Calculated properties

Compound & Space group & Functional & Result & experiment \\
\hline
Cd4 Hg4 S1 Se1 Te6 & #25 & Stillinger-Weber (force field) & arithmetic mean of the Voigt and Reuss shear moduli 18.21 GPa; aggregate Young's modulus Y (VRH) 48.14 GPa; largest normal-mode wavenumber at the simulation cell's Brillouin-zone center 327.4 cm^-1; mixing enthalpy with respect to Pmm2 Cd$_{8}$SSeTe$_{6}$ and Pmm2 Hg$_{8}$SSeTe$_{6}$ -1.573 meV per atom; ν (Hill average) 0.322; longitudinal wave speed c$_{L}$ in a polycrystal 3.157 km s⁻¹ & - \\
L12 Co$_{3}$Pd & - & SevenNet-0 (machine-learned potential) & arithmetic mean of the Voigt and Reuss shear moduli 56.11 GPa; aggregate Young's modulus Y (VRH) 152.1 GPa; largest normal-mode wavenumber at the simulation cell's Brillouin-zone center 215.9 cm^-1; ΔE$_{mix}$ vs. Fm-3m Pd and Fm-3m Co 59.00 meV per atom; ν (Hill average) 0.355; longitudinal wave speed c$_{L}$ in a polycrystal 5.075 km s⁻¹ & - \\
zinc-blende cadmium telluride & No. 216 & vdW-DF-cx & arithmetic mean of the Voigt and Reuss shear moduli 12.11 GPa; aggregate Young's modulus Y (VRH) 33.07 GPa; C11 50.29 GPa; C12 36.16 GPa; C44 17.38 GPa; ν (Hill average) 0.365 & shear modulus = 14.2 GPa, Young's modulus = 37.3 GPa, C11 = 53.3 GPa (single crystal, 293 K, ultrasonic), C12 = 36.5 GPa (single crystal, 293 K, ultrasonic), C44 = 20.44 GPa (single crystal, 293 K, ultrasonic), Poisson's ratio = 0.4 \\
cubic calcium titanate & - & AM05+U & arithmetic mean of the Voigt and Reuss shear moduli 108.8 GPa; aggregate Young's modulus Y (VRH) 271.9 GPa; C11 354.8 GPa; C12 94.21 GPa; C44 96.45 GPa & CaTiO3 (perovskite, Pnma): shear modulus = 104 GPa (isotropic aggregate value) \\